Calculated properties

r2SCAN+rVV10 predicts that polar Pca2₁ orthorhombic Hf0.5Zr0.5O2 (Hf16Zr16O64 SQS (one configuration), (001) film, in-plane strain +2% biaxial, single domain, long axis labelled 1, polarization axis labelled 3 with its sense taken from the fluorite parent) (remark: not checked against measurements) has an elastic stiffness constant C44 of 88 GPa, an elastic stiffness constant C55 of 76 GPa and an elastic stiffness constant C66 of 110 GPa. RPBE predicts that Si-site B at the (011) twin boundary in NiSi (MnP structure type) (A = 0.66 nm² per solute) (remark: not checked against measurements) has an impurity segregation energy at the most favourable site with respect to a substitutional lattice site in bulk NiSi (negative = exothermic) of -0.18 eV. ωB97M-V//ωB97X-D3(BJ) gives the gas-phase dissociation GeCl(NH2)⁻ → GeCl + NH2⁻ (remark: not checked against measurements) a fragmentation energy at 0 K of 3.58 eV. r2SCAN+rVV10 gives TiCl4 adsorbed on bare TiN(100) (coverage 0.86 per nm², intact) a surface deformation energy of 0.93 eV, an adsorbate distortion energy of 3.10 eV, an adsorbate-slab interaction energy, excluding deformation energies of -8.42 eV, a dispersion component of the adsorption energy from the nonlocal correlation functional of -0.67 eV, a ΔZPVE upon adsorption of 0.03 eV and a highest harmonic vibrational frequency of the adsorbate of 600 1/cm. B2GP-PLYP-D3(BJ)//ωB97X-D3(BJ) predicts that the gas-phase dissociative ionization e⁻ + HfMeCl2 → HfCl2 + CH3⁺ + 2 e⁻ (remark: not checked against measurements; spin-contaminated) has a thermochemical threshold at 0 K of 12.89 eV. TASK gives Pd5Sr (No. 191) (remark: not checked against measurements) a G/A (ballistic) across (0001) of 0.819 ×10¹⁵ S/m², a G/A (ballistic) across (10-10) of 0.562 ×10¹⁵ S/m², a G/A (ballistic) across (11-20) of 0.572 ×10¹⁵ S/m², a G/A (ballistic) across (10-11) of 0.792 ×10¹⁵ S/m² and an average Sharvin conductance per unit area over all plane orientations of 0.712 ×10¹⁵ S/m². r2SCAN+rVV10 gives single Bi atom on freestanding monolayer 1H-WS2 with a V_W defect (at the global energy minimum) an out-of-plane distance from the centre plane of the sheet of 0.00 angstrom, a net Bader charge of Bi of 1.28 e, a Hirshfeld spin population of Bi, N↑ − N↓ of 0.03 Bohr magnetons, a total magnetic moment of 1 Bohr magnetons, a shortest Bi–S distance d_min of 2.63 angstrom and a shortest Bi–W distance d_min of 3.21 angstrom. r2SCAN on HSE06 geometries gives a vacancy–H defect pair (v_{Sr}–H_{i}) in tetragonal strontium titanate (charge state 0, total spin 1/2, approximate point group C1) (remark: this charge is never the stable one; some of the distortion may be the host's own) a combined contribution of all hydrogen atoms to the net spin magnetisation of 0.00 electrons, a combined contribution of all oxygen atoms to the net spin magnetisation of 1.09 electrons, a combined contribution of all strontium atoms to the net spin magnetisation of -0.01 electrons and a combined contribution of all titanium atoms to the net spin magnetisation of -0.08 electrons. ωB97M-V//ωB97X-D3(BJ) gives the gas-phase release of a singly charged chlorine cation from GeCl3(O2CH)⁺ to form GeCl2(O2CH) (remark: not checked against measurements) a fragmentation energy at 0 K of 6.30 eV. PBE0-D3(BJ) gives the gas-phase reaction Ge(OiPr)4 → Ge(OH)(OiPr)3 + propene (remark: not checked against measurements) a ΔH^‡(298 K), single step of 237.5 kJ mol⁻¹ and a ΔS^‡ for one step at 298 K, 1 bar of 17 J/(mol K). DFT-r2SCAN predicts that a Zn atom (neighbours O at 1.96, 1.97 and 2.01 Å; H at 1.75 Å; nearest metal Zn at 2.74 Å; 1.75 Å from the defect) at an O vacancy holding one H (charge +1; as H on metal; the missing O was bonded to 1 In and 3 Zn; nearest metals Zn at 1.9 Å, Zn at 2.0 Å, Zn at 2.2 Å, In at 2.4 Å and Zn at 3.0 Å) in amorphous indium-zinc oxide (1:1 In:Zn) (remark: such values missed their lab check; a learned potential made the glass) has a ⁶⁷Zn quadrupolar coupling constant C_Q of 24.8 MHz and an asymmetry parameter η of the electric field gradient tensor of 0.62. LAK on r2SCAN geometries predicts that a Zn atom (bonded to 4 O; 3.88 Å from the defect) at an O vacancy (charge 0; the missing O was bonded to 1 Ga and 2 Zn; nearest metals Ga at 1.5 Å, Zn at 1.5 Å, Zn at 2.2 Å, Ga at 3.2 Å and Ga at 3.6 Å) in amorphous InGaZnO4 (remark: such values missed their lab check; a learned potential made the glass) has a ⁶⁷Zn quadrupolar coupling constant C_Q of 32.5 MHz. transition-state theory on HSE06-D3(BJ) on r2SCAN+rVV10 geometries gives one CO molecule on free-standing graphene with a six-atom hole (one ring) whose 6 rim atoms each carry one H (remark: not checked against measurements; rough, by a factor of ten or more; no tunnelling) a log10 k (through-sheet barrier-crossing rate k in s⁻¹ per opening, from gas at 1 bar, 25 °C) of -26.7 and a log10 k (through-sheet barrier-crossing rate k in s⁻¹ per opening, from gas at 1 bar, 400 °C) of -9.1. r2SCAN+rVV10 predicts that H2S on the 0.5 ML threefold-O (2×1) precovered Mo(110) surface (adsorbed as the whole molecule, 0.89 per square nanometre) (remark: at best metastable, as a reacted form is lower in r2SCAN+rVV10) has a shortest bond length between an S atom of the adsorbate and an Mo atom of the surface of 2.63 angstrom and a largest Δr(S–H) upon adsorption of 0.010 angstrom. transition-state theory on rev-vdW-DF2//r2SCAN+rVV10 gives the reaction CoCp2 → Co(C5H5)* + C5H5* (CoCp2 = bis(cyclopentadienyl)cobalt) on bare ruthenium(0001) (at a gas pressure of 10 Pa, in a 1.01 nm² simulation cell) (remark: this method missed its lab check on sticking probabilities; a higher saddle may lie on the way; an unconfirmed saddle; crowded by its periodic images; its electronic state is in doubt; with estimated vibrations) a log10 of the net turnover frequency in s⁻¹ at 150 °C, neglecting competing reactions of 4.0, a log10 of the net turnover frequency in s⁻¹ at 250 °C, neglecting competing reactions of 4.2, a log10 of the net turnover frequency in s⁻¹ at 350 °C, neglecting competing reactions of 4.2 and a log10 of the net turnover frequency in s⁻¹ at 450 °C, neglecting competing reactions of 4.1. ωB97M-V//ωB97X-D3(BJ) gives the gas-phase reaction HfCpCl3 + Si(OH)(OSiH3)3 → Hf(OSi(OSiH3)3)CpCl2 + HCl (second reactant: a molecular model of a lone silanol; surface modeled: silica) (remark: not checked against measurements) a ΔH of reaction at 298 K of -11.8 kJ mol⁻¹, a ΔGr at 1 bar and 100 °C of 12.3 kJ mol⁻¹, a ΔGr at 1 bar and 200 °C of 19.6 kJ mol⁻¹, a ΔGr at 1 bar and 300 °C of 26.9 kJ mol⁻¹ and a ΔGr at 1 bar and 400 °C of 34.3 kJ mol⁻¹. rev-vdW-DF2 predicts that the reaction Ir(acac)(CO)2* → Ir(CH3C(O)CC(CH3)O)(CO)2* + H* on Ir(211) (acac: acetylacetonate) (remark: this method missed its lab check) has an ETS − EIS, with the adsorbed reactant as initial state of 1.04 eV and a TS energy vs. gas-phase reactant of -3.32 eV. DFT-HSE06 gives H in an interstitial position in HfO2 (hafnium oxide) (No. 29) (at the energy minimum of the migration path) (remark: a rival form or path lies close; not checked against measurements) a lowest eigenvalue of the elastic dipole tensor in charge state +1, with the Fermi level at the VBM (positive for lattice expansion) of -1.8 eV, an intermediate principal value of the force dipole tensor (elastic dipole, positive for dilation of the crystal) in the +1 charge state, EF at the valence band top of 3.5 eV and a P1 in the +1 charge state for EF = Ev (elastic dipole principal values ordered P1 ≥ P2 ≥ P3, positive for dilatation of the crystal) of 5.3 eV. optB86b-vdW predicts that a bilayer of H-MoSTe (Te-Mo-S from the bottom) on MoSe2 sliding from AbA BaB to AbA CbC stacking (sites lettered from the bottom, anions in capitals, strained to a common lattice) (remark: not checked against measurements) has a lattice constant a of 3.314 angstrom, a shift in the vacuum electrostatic potential step, Δ(V_above − V_below) of 22.6 mV and a switchable 2D polarization (half the absolute change in out-of-plane dipole moment per unit area) of 0.100 pC/m. r2SCAN+rVV10 gives a free-standing (001) film of 4 cation layers cut from α-PbO2-type (Pbcn) SnO2 (indexed on a 4.7 × 5.7 × 5.2 Å cell, bare) (remark: not checked against measurements; it may have no barrier to the lower form; only metastable) a distance between cation planes 1 and 2, counting from the side with the higher vacuum potential of 2.589 angstrom, a distance between cation planes 2 and 3, counting from the side with the higher vacuum potential of 2.670 angstrom and a distance between cation planes 3 and 4, counting from the side with the higher vacuum potential of 2.622 angstrom. HSE06 on r2SCAN geometries gives an O atom (bonded to 2 Ga and 2 Zn; 3.19 Å from the defect) at an O vacancy (charge 0; the missing O was bonded to 2 Ga and 1 Zn; nearest metals Ga at 1.4 Å, Ga at 1.5 Å, Zn at 2.1 Å, Ga at 2.8 Å and Ga at 3.7 Å) in amorphous mixed oxide of indium, gallium and zinc in the atomic proportions 2:1:1 (remark: such values missed their lab check; a learned potential made the glass) a NQCC C_Q for ¹⁷O of -3.43 MHz. unimolecular rate theory on PBE0-D3(BJ) gives gaseous Al(CH3CH(CH2)CH3)2(CH2CHCH2) (at 10 Pa with 100 Pa N2 as the bath gas) (remark: the same calculation in ωB97M-V missed its lab check on main-group rates) a decadic logarithm of the maximum total rate coefficient for single-step unimolecular decomposition in s⁻¹ at 100 °C of -2.4, a decadic logarithm of the maximum total rate coefficient for single-step unimolecular decomposition in s⁻¹ at 200 °C of 0.9, a decadic logarithm of the maximum total rate coefficient for single-step unimolecular decomposition in s⁻¹ at 300 °C of 3.1, a decadic logarithm of the maximum total rate coefficient for single-step unimolecular decomposition in s⁻¹ at 400 °C of 4.7 and a temperature for an upper-limit total one-step unimolecular decomposition rate of 0.01 s⁻¹ of 110 °C. r2SCAN+rVV10 predicts that a surface Al atom (bonded to 6 Al, and to N of the adsorbate; 0.6 Å above the adsorbate-free surface's top heavy atom) beside the adsorbed product of the step SiMe3(NMe2) → SiMe3* + NMe2* on bare Al(111) (coverage 0.91 per nm²) (remark: the product may have lower forms) has a shortest Al–Al bond of 2.86 angstrom, a longest Al–Al bond of 2.93 angstrom and an Al(surface)-N(adsorbate) bond distance of 1.85 angstrom. r2SCAN + a Boltzmann size-effect model gives In2LiRh (No. 225) (no grain boundaries, completely diffuse surface scattering, orientation average) (remark: not checked against measurements; its bulk resistivity comes from a calculation that missed its lab check) a resistivity at 295 K for a film thickness of 5 nm of 17.4 micro-ohm cm, a resistivity at 295 K for a film thickness of 10 nm of 13.1 micro-ohm cm, a resistivity at 295 K for a film thickness of 20 nm of 10.8 micro-ohm cm and a resistivity at 295 K for a film thickness of 50 nm of 9.37 micro-ohm cm. ωB97M-V//ωB97X-D3(BJ) predicts that the gas-phase dissociation AlH2Me⁺ → AlH2⁺ + CH3 (remark: not checked against measurements) has a fragmentation energy at 0 K of 1.01 eV. PBEsol on r2SCAN geometries predicts that the model's only W atom bonded to nine W, one Hf and one O in the electrode in a stack of W(110)/a-HfO2/W(110) (remark: atoms' shifts narrowly missed their lab check; one small model of the interface; the stack has a lower, rebuilt form) has a W 4f binding-energy shift in the initial-state approximation with respect to the mean peak position in the electrode interior of -0.11 eV. a collision-limit estimate on r2SCAN-D4//PBE0-D3(BJ) predicts that the gas-phase reaction Hf(MeCp)(NH2)3 → Hf(MeCp)(NH2)2 + NH2 (remark: not checked against measurements) has an upper-bound log10 k(p→∞) at 200 °C, with k in s⁻¹ of -25.8, an upper-bound log10 k(p→∞) at 300 °C, with k in s⁻¹ of -18.1 and an upper-bound log10 k(p→∞) at 400 °C, with k in s⁻¹ of -12.7. rev-vdW-DF2 gives a parallel bilayer of SnSe2 on GaSe in AbbA AbC stacking (sites labeled bottom to top, uppercase for anions and lowercase for cations, strained to the same lattice parameter) (remark: not checked against measurements) an electrostatic potential offset between vacuum plateaus (top minus bottom) of -87.2 mV. CCSD(T)//ωB97X-D3(BJ) predicts that gaseous AlMe2(SiMe3) (name: dimethyl(trimethylsilyl)aluminium) (remark: not checked against measurements) has an ionisation energy (vertical) of 8.39 eV, an ionization energy (adiabatic) of 7.58 eV, an AEA of 0.35 eV and a vertical detachment energy (VDE) of the anion of 1.00 eV. DFT-HSE06 predicts that vacancy-compensated Al-doped Pca2₁ Hf0.5Zr0.5O2, Al on 18.8% of cation sites and vacancies on 4.69% of O sites (σ = 0, Hf13Zr13Al6O61 SQS (one configuration), monodomain, direction 1 = longest axis, direction 3 = +P defined from the fluorite structure) (remark: not checked against measurements) has an elastic stiffness constant C11 of 253 GPa, an elastic stiffness constant C22 of 308 GPa, an elastic stiffness constant C33 of 282 GPa, an elastic stiffness constant C23 of 76 GPa, an elastic stiffness constant C13 of 37 GPa and an elastic stiffness constant C12 of 77 GPa. RPBE//rev-vdW-DF2 predicts that cyclopentadienyl on NiAl(110) with mixed Al–Ni termination (0.94 nm² surface supercell) (remark: not checked against measurements) has an average formation energy per adsorbate at a coverage of 1.1 nm⁻², relative to gas-phase CH4 and H2 of 7.09 eV, an average formation energy per adsorbate at a coverage of 2.1 nm⁻², relative to gas-phase CH4 and H2 of 7.23 eV, an average formation energy per adsorbate at a coverage of 3.2 nm⁻², relative to gas-phase CH4 and H2 of 7.31 eV, an average formation energy per adsorbate at a coverage of 4.3 nm⁻², relative to gas-phase CH4 and H2 of 7.54 eV and an average formation energy per adsorbate at a coverage of 5.3 nm⁻², relative to gas-phase CH4 and H2 of 8.15 eV. r2SCAN+rVV10 gives Pd lattice-matched in-plane to an Zn(0001) substrate an ε∥ vs. own fcc (111) (+ tensile, − compressive) of -5.7 %.